{"compound": "hexagonal Hf7Sn2N6", "space_group": "P-6m2, hexagonal", "method": "DFT-r2SCAN", "volume [Å³ per atom]": 13.9}